Computed values

SrLaAlO4 (No. 107) / r²SCAN / computed bandgap: 3.53 eV